{"formula": "Zr2PdAuGa2", "sg": "P3m1", "case": "P3m1 order with 25% unlike pairs", "xc": "DFT-PBEsol", "energy of formation [eV per atom]": -0.72}
{"formula": "tetragonal Ta3Ni4", "sg": "I4/mmm", "xc": "r²SCAN+rVV10", "energy of formation [eV per atom]": -0.27}
{"formula": "monoclinic CaCd2S3", "sg": "C2/m", "xc": "DFT-PBEsol", "energy of formation [eV per atom]": -1.10}
{"formula": "tetragonal Ag8Al", "sg": "I4/mmm", "xc": "SOGGA11", "energy of formation [eV per atom]": -0.03}
{"formula": "NiS2", "sg": "P-3m1", "experiment": "NiS2 (Pa-3): formation enthalpy -131.4 kJ/mol, or -0.454 eV/atom (298 K)", "xc": "SevenNet-l3i5 (machine-learned potential)", "remark": "doubtful: it includes the strain energy of another functional's geometry", "energy of formation [eV per atom]": -0.20}
{"formula": "tetragonal Pt4AuNi5", "sg": "P4/mmm", "xc": "OFR2", "remark": "doubtful: it includes the strain energy of another functional's geometry", "energy of formation [eV per atom]": -0.06}
{"formula": "trigonal RuAg4Cu5", "sg": "P3m1", "xc": "DFT-r2SCAN", "remark": "doubtful", "energy of formation [eV per atom]": 0.18}
{"formula": "Hf2MnIn", "sg": "P4/mmm", "xc": "DFT-PBEsol", "energy of formation [eV per atom]": -0.23}
{"formula": "Ti3W", "sg": "Immm", "xc": "WC", "remark": "doubtful: it includes the strain energy of another functional's geometry", "energy of formation [eV per atom]": 0.01}
{"formula": "CaNi4In2Sn", "sg": "R-3m", "xc": "BLYP", "remark": "doubtful: it includes the strain energy of another functional's geometry", "energy of formation [eV per atom]": -0.05}
{"formula": "rhombohedral MnFeF6", "sg": "R-3", "xc": "BLYP", "remark": "not the ground state; doubtful: it includes the strain energy of another functional's geometry", "energy of formation [eV per atom]": -2.39}
{"formula": "Mg4ScSe5", "sg": "I4/mmm", "xc": "DFT-r2SCAN", "energy of formation [eV per atom]": -1.50}
{"formula": "tetragonal TaPt6Sb", "sg": "P4/mmm", "xc": "WC", "remark": "doubtful: it includes the strain energy of another functional's geometry", "energy of formation [eV per atom]": -0.39}
{"formula": "rhombohedral RhCo3Ag", "sg": "R3m", "xc": "MACE-MPA-0 (machine-learned potential)", "energy of formation [eV per atom]": 0.23}
{"formula": "tetragonal LaMnTiPb2", "sg": "I-4m2", "xc": "MS-PBEl", "remark": "not the ground state; doubtful: it includes the strain energy of another functional's geometry", "energy of formation [eV per atom]": -0.23}
{"formula": "cubic TiIr7", "sg": "Fm-3m", "xc": "DFT-HSE06", "energy of formation [eV per atom]": -0.46}
{"formula": "Ru5Mn3", "sg": "I4/mmm", "xc": "DFT-PBEsol", "remark": "not the ground state", "energy of formation [eV per atom]": 0.08}
{"formula": "trigonal SrRh2Se6", "sg": "P-31m", "xc": "DFT-HSE06", "energy of formation [eV per atom]": -0.65}
{"formula": "triclinic C12H24N2Te2", "sg": "P-1", "xc": "r²SCAN+D4", "remark": "doubtful: it includes the strain energy of another functional's geometry", "energy of formation [eV per atom]": -0.12}
{"formula": "cubic LiAg2F4", "sg": "Fd-3m", "xc": "WC", "remark": "doubtful: it includes the strain energy of another functional's geometry", "energy of formation [eV per atom]": -1.44}
{"formula": "monoclinic CoNiGe2", "sg": "P2_1/m", "xc": "DFT-r2SCAN", "energy of formation [eV per atom]": -0.03}
{"formula": "orthorhombic AgAlTe2", "sg": "Amm2", "xc": "SevenNet-l3i5 (machine-learned potential)", "energy of formation [eV per atom]": -0.30}
{"formula": "TaNb2MoC4", "sg": "P-1", "case": "P-1 order", "xc": "PET-MAD-S 1.6 (machine-learned potential)", "energy of formation [eV per atom]": -0.53}
{"formula": "Cu5HF4", "sg": "R-3m", "xc": "DFT-r2SCAN", "energy of formation [eV per atom]": -0.82}